Simulation summary

## tetragonal Pd-Cu compound PdCu8 [I4/mmm], uniaxial [001] strain of +1.2%
DFT (r2SCAN) results
lattice constant a: 7.642 angstrom
c-axis lattice parameter: 3.677 angstrom
calculated density: 9.509 g cm⁻³
⟨dNN⟩: 2.510 angstrom
shortest Pd–neighbor distance in the first coordination shell: 2.578 angstrom
distance from Pd to its farthest first-shell neighbor: 2.603 angstrom

## Ni3AuC [Pm-3m]
DFT (r2SCAN) results
magnetization M: 0.2 μB/atom

## BaLuCuS3 [Cmcm]
DFT (PBEsol) results
atomic volume: 22 Å³/atom

## rhombohedral Pb3HgSe2Te2 [R-3m]
DFT (PBEsol) results
atomic volume: 29 Å³/atom

## tetragonal Sr-Au-Al-Ga compound Sr2Au10AlGa [P-4m2], uniaxial [001] strain of -2%
DFT (r2SCAN) results
near-Fermi-level density of states (DOS, window half-width ≈ 0.4 eV): 0.313 states/eV per atom
uniaxial stress σ (positive in tension): -2.973 GPa

## tetragonal Hf2IrSi2 (hafnium iridium silicide) [P4/mbm], [100], [001] shear strain component = +1.5%
DFT (LDA) results
near-Fermi-level density of states (DOS, window half-width ≈ 0.2 eV): 0.423 states/eV per atom

## tetragonal Ti2MnRh2PdGa2 [P-4m2]
DFT (r2SCAN) results
bulk modulus B0: 204 GPa

## triclinic C6H12N2S4 [P-1]
DFT (LDA) results
remark: doubtful: the gap is so narrow that the bands may be inverted
effective mass of electrons: 0.42 m0

## monoclinic B4N2PSb [Cm]
r2SCAN+rVV10 results
atomic volume: 11 Å³/atom

## Y2Ag2Ga3 [C2/m]
PET-OMat-S (machine-learned potential) results
Hill-averaged shear modulus GH: 32.30 GPa
Young's modulus (Voigt–Reuss–Hill average): 84.54 GPa
isotropic Poisson ratio (VRH): 0.309
polycrystalline longitudinal elastic wave velocity vl: 4.101 km/s
transverse elastic wave velocity in the polycrystal: 2.157 km/s
Debye temperature derived from elastic moduli: 262.0 K

## hexagonal Pd5AuGe3 (palladium gold germanide) [P63/mcm], under an applied pressure of 2.5 GPa
DFT (r2SCAN) results
atomic volume: 15 Å³/atom

## BeCdHgS3 [P3m1]
MACE-MPA-0 (machine-learned potential) results
min. optical phonon freq. at Γ (imag. as negative): 27.28 1/cm

## tetragonal Ca3SbBrCl2 [P4/mmm]
BLYP results
Hill-averaged shear modulus GH: 19.57 GPa
Young's modulus (Voigt–Reuss–Hill average): 48.27 GPa
c11: 65.69 GPa
c12: 11.11 GPa
c13: 11.88 GPa

## tetragonal ScPt3Ge (scandium platinum germanide) [P4mm]
HSE12s results
near-Fermi-level density of states (DOS, window half-width ≈ 0.2 eV): 0.321 states/eV per atom

## CdSc2O4 [Fd-3m], at 4 GPa
hybrid DFT (HSE06) results
effective mass of electrons: 0.39 m0

## La3Cd2Sn4 [C2/m]
HSEsol+SOC results
calculated band gap: 0.0 eV